Computed values

rhodium platinum silicide RhPtSi (F-43m) by r2SCAN → N(E$_{F}$) including spin-orbit coupling 0.32 per eV per atom, E$_{coh}$ (SOC) 5.86 eV/atom
YMgAgAu (F-43m) by r2SCAN → N(E$_{F}$) including spin-orbit coupling 0.55 per eV per atom
Mg$_{6}$Au$_{5}$ intermetallic (Immm) by r2SCAN → N(E$_{F}$) including spin-orbit coupling 0.31 per eV per atom
yttrium rhodium iridium boride Y$_{2}$Rh$_{2}$Ir$_{3}$B$_{4}$ (Fmmm) by r2SCAN → N(E$_{F}$) including spin-orbit coupling 0.31 per eV per atom, E$_{coh}$ (SOC) 6.53 eV/atom
Ta4MnGe (P4/mcc) by r2SCAN → N(E$_{F}$) including spin-orbit coupling 0.66 per eV per atom
cesium gold iodide Cs$_{3}$Au$_{2}$I$_{7}$ (I4/mmm) by r²SCAN+rVV10 → N(E$_{F}$) including spin-orbit coupling 0.15 per eV per atom
IrCuZn2 (I4/mmm) by r2SCAN → N(E$_{F}$) including spin-orbit coupling 0.27 per eV per atom, E$_{coh}$ (SOC) 3.50 eV/atom
SrIrPtAl$_{5}$ intermetallic (Imm2) by r2SCAN → N(E$_{F}$) including spin-orbit coupling 0.39 per eV per atom
ordered Rh$_{2}$ZnSn$_{0.5}$Ge$_{0.5}$ (P4/mmm) by r2SCAN → N(E$_{F}$) including spin-orbit coupling 0.30 per eV per atom
ordered Na$_{0.5}$Li$_{0.5}$SnSe$_{2}$ (Fmm2) by r²SCAN+rVV10 → N(E$_{F}$) including spin-orbit coupling 0.16 per eV per atom
Ti5Sb3 (P63/mcm) by r2SCAN → N(E$_{F}$) including spin-orbit coupling 0.68 per eV per atom
titanium gold silicide Ti$_{2}$AuSi$_{2}$ (P4/mbm) by r2SCAN → N(E$_{F}$) including spin-orbit coupling 0.51 per eV per atom
barium scandium tin selenide Ba$_{2}$ScSnSe$_{5}$ (Cmc2$_{1}$) by r²SCAN+rVV10 → N(E$_{F}$) including spin-orbit coupling 0.33 per eV per atom
Pd$_{5}$Cu$_{2}$Bi intermetallic (I4/mmm) by r2SCAN → N(E$_{F}$) including spin-orbit coupling 0.55 per eV per atom
Ni$_{2}$CuAuZn$_{4}$ intermetallic (R-3m) by r2SCAN → N(E$_{F}$) including spin-orbit coupling 0.37 per eV per atom
HfTi$_{5}$Sn$_{3}$ intermetallic (P6$_{3}$/mcm) by r2SCAN → N(E$_{F}$) including spin-orbit coupling 0.10 per eV per atom
Rb$_{3}$ZnSn$_{4}$ intermetallic (Pmmn) by r2SCAN → N(E$_{F}$) including spin-orbit coupling 0.36 per eV per atom
Zr2Pd3Pt4 (C2/m) by r2SCAN → N(E$_{F}$) including spin-orbit coupling 0.57 per eV per atom
In$_{2}$Ga$_{3}$Sn intermetallic (C2/c) by r2SCAN → N(E$_{F}$) including spin-orbit coupling 0.40 per eV per atom
Ta4NiPt (P4/mcc) by r2SCAN → N(E$_{F}$) including spin-orbit coupling 0.72 per eV per atom, E$_{coh}$ (SOC) 6.99 eV/atom
Fr2LiEuI6 (Fm-3m) by r²SCAN+rVV10 → N(E$_{F}$) including spin-orbit coupling 0.62 per eV per atom
Hf$_{2}$Au$_{2}$Zn$_{15}$ intermetallic (R-3m) by r2SCAN → N(E$_{F}$) including spin-orbit coupling 0.24 per eV per atom
lithium nickel platinum oxide Li$_{3}$Ni$_{2}$PtO$_{6}$ (C2/m) by r²SCAN+U → N(E$_{F}$) including spin-orbit coupling 0.47 per eV per atom
Y$_{2}$PtCu$_{3}$ intermetallic (Pmm2) by r2SCAN → N(E$_{F}$) including spin-orbit coupling 0.62 per eV per atom, E$_{coh}$ (SOC) 4.69 eV/atom